- MgLa2CBi (space group P4/mmm), neutral Mg vacancy, 40-atom cell, from the pure elements: HSE06 hybrid DFT (remark: doubtful: it includes the strain energy of another functional's geometry) ΔEf 0.67 eV
- TiNbAu (space group P4/nmm), neutral Au_Nb center, 24-atom cell, from the pure elements: BEEF-vdW (remark: doubtful: it includes the strain energy of another functional's geometry) ΔEf -0.05 eV
- gamma-lead tetragermanate, neutral V_O center (site 5 of 5), 28-atom cell, from the pure elements: r²SCAN+rVV10 ΔEf 3.64 eV
- ordered In₀.₁₂₅Ga₀.₅Al₀.₃₇₅N (space group Cm), neutral V_Al center (site 2 of 3), 32-atom cell, from the pure elements: SevenNet-l3i5 (machine-learned potential) ΔEf 8.01 eV
- NbIr7 (space group Fm-3m), neutral Nb vacancy, 32-atom cell, Nb-rich: HSE06 hybrid DFT (remark: doubtful: it includes the strain energy of another functional's geometry) ΔEf 3.62 eV
- Sc₂Pd₈Te (space group P4/mmm), neutral Hᵢ center, 33-atom cell, from the pure elements: PET-OMat-S (machine-learned potential) ΔEf 0.13 eV
- Hf2PtS3Se3, neutral S vacancy (site 2 of 3) in a sheet, 27-atom cell, from the pure elements: PET-MAD-S 1.6 (machine-learned potential) ΔEf 2.00 eV
- Ta₃TiV₂C₆ (space group P3m1), neutral v_Ti center, 48-atom cell, from the pure elements: MS0 (remark: doubtful: it includes the strain energy of another functional's geometry) ΔEf 6.39 eV
- Ti4VCrN6 (space group C2/m), neutral Ti vacancy (site 2 of 2), 24-atom cell, from the pure elements: r2SCAN meta-GGA (remark: doubtful) ΔEf 3.25 eV
- BaHfAs₂ (space group R3̄m), neutral Hf_Ba center, 28-atom cell, from the pure elements: MACE-MPA-0 (machine-learned potential) ΔEf 1.85 eV
- Fr2PtTe2 (space group Immm), neutral Fr interstitial, 35-atom cell, from the pure elements: DFT-LDA (remark: doubtful: it includes the strain energy of another functional's geometry) ΔEf 0.86 eV
- Ba₂Pt₃ (space group C2/c), neutral V_Pt center (site 2 of 2), 30-atom cell, Ba-rich: r2SCAN meta-GGA ΔEf 0.40 eV
- ZnBiInS4 (space group Imma), neutral S vacancy (next to 1 Bi, 2 In and 1 Zn), 28-atom cell, from the pure elements: DFT (PBEsol) ΔEf 1.74 eV
- Mg₂NbRh₄In (space group P4/mmm), neutral In_Nb center, 32-atom cell, from the pure elements: SOGGA (remark: doubtful: it includes the strain energy of another functional's geometry) ΔEf -0.19 eV
- Mg₂Zn₄SeTe₅ (space group P3m1), neutral Zn_Te center (site 5 of 5), 36-atom cell, from the pure elements: HSE06 hybrid DFT (remark: doubtful: it includes the strain energy of another functional's geometry) ΔEf 4.21 eV
- LaAl₂Si₂ (space group P3̄m1), neutral Alᵢ center, 45-atom cell, from the pure elements: PET-OMat-S (machine-learned potential) ΔEf 0.59 eV